DFT results

Calculations on c-Zr$_3$N$_4$ (temperature: 300, doping: 20) with r2SCAN yield a Fermi surface complexity factor at 300 K for an electron concentration of 10²⁰ cm⁻³ of 1.8, a thermoelectric power factor (PF) anisotropy ratio, best/worst axis, with electron doping optimized for the best axis (T = 300 K) of 1.0, a complexity factor (p-type, 10²⁰ carriers/cm³, 300 K) of 2.2 and a ratio of the maximum p-type power factor along the best axis to the worst-axis power factor at the same carrier concentration and 300 K of 1.0.

With r2SCAN, we obtain for AgCuHgSnTe4 (I-4) (temperature: 300, doping: 20) a Fermi surface complexity factor at 300 K for an electron concentration of 10²⁰ cm⁻³ of 1.8, a complexity factor (p-type, 10²⁰ carriers/cm³, 300 K) of 1.3 and a dual-sign Seebeck coefficient at 300 K of -1 uV/K.